{"formula": "sinoite (Si2N2O)", "case": "(0 1 0) surface, t_film = 5.5 Å", "xc": "GGA-PBEsol", "calculated smallest direct gap [eV]": 2.774}
{"formula": "orthorhombic S4 Sn1 Zr1(1 1 0) surface", "sg": "Imma, #74", "case": "t_film = 10.2 Å", "xc": "HSE06@PBE", "calculated band gap [eV]": 2.04}
{"formula": "Cd2AsBr", "sg": "P3m1", "case": "(11-20) surface, 6.7 Å film", "xc": "GGA-PBE", "ionization potential [eV]": 5.28}
{"formula": "trigonal Al1 As3 Ga1 In1", "sg": "P3m1, #156", "xc": "GGA-PBEsol", "elastic constant C33 [GPa]": 130.1, "elastic constant C44 [GPa]": 30.85, "Poisson's ratio (Hill average)": 0.274, "Vickers hardness (empirical estimate) [GPa]": 5.282, "longitudinal speed of sound in a polycrystal [km/s]": 4.786, "transverse speed of sound in a polycrystal [km/s]": 2.670}
{"formula": "trigonal Al2 As1 Bi1(11-20) surface", "sg": "P3m1, #156", "case": "t_film = 6.4 Å", "xc": "GGA-PBE", "calculated band gap [eV]": 0.29}
{"formula": "rhombohedral Cd5 S3 Se2(11-20) surface", "sg": "R3m, #160", "case": "t_film = 8.5 Å", "xc": "GGA-PBE", "ionization potential [eV]": 5.89}
{"formula": "orthorhombic C5 Ge1 Si3 Sn1", "sg": "C2221, #20", "xc": "GFN1-xTB (tight binding)", "bulk modulus [GPa]": 190}
{"formula": "HfSiO", "sg": "P4/nmm", "case": "(100) surface, 4.9 Å film", "xc": "GGA-PBEsol", "remark": "doubtful", "density of states within about 0.2 eV of the Fermi level [states/eV per atom]": 0.265}
{"formula": "B20 CoSi(0 0 1) surface", "case": "t_film = 8.8 Å", "xc": "WC", "work function [eV]": 4.43, "experimental value": "CoSi (P213): work function 4.87 eV (polycrystal)"}
{"formula": "2H-SnS2", "sg": "P-3m1, #164", "case": "freestanding sheet, 4 layers thick", "xc": "rVV10", "mean distance to the nearest neighbour [Å]": 2.623, "height between the outermost atoms [Å]": 20.52, "mean spacing of the layers [Å]": 5.848}
{"formula": "tetragonal Co1 Fe5 Pd3 Rh1", "sg": "P4mm, #99", "xc": "GGA-PBE", "magnetic moment [μB/atom]": 1.79}
{"formula": "orthorhombic Pt", "sg": "Cmcm, #63", "xc": "DFT-LDA", "density of states within about 0.4 eV of the Fermi level [states/eV per atom]": 1.560}
{"formula": "Ni2MgSn", "sg": "Fm-3m", "case": "(110) surface, 6.5 Å film", "xc": "GGA-PBEsol", "density of states within about 0.2 eV of the Fermi level [states/eV per atom]": 0.601}
{"formula": "orthorhombic Ir1 Mo4 Pt3", "sg": "Pmm2, #25", "case": "Ta_{Mo} (site 4 of 4), with 12.5% tantalum", "xc": "DFT-LDA", "remark": "doubtful: the average over energy may be far from the value at the Fermi level itself, and can even change the other way", "density of states within about 0.4 eV of the Fermi level [states/eV per atom]": 0.620}
{"formula": "Ni3Sn", "sg": "P63/mmc", "case": "(0001) surface, 4.2 Å film", "xc": "WC", "remark": "doubtful: it includes the strain energy of another functional's geometry", "surface energy [J/m2]": 1.59}
{"formula": "CuSc", "sg": "Cmcm", "case": "(010) surface, 19.8 Å film", "xc": "GGA-PBE", "density of states within about 0.2 eV of the Fermi level [states/eV per atom]": 0.900}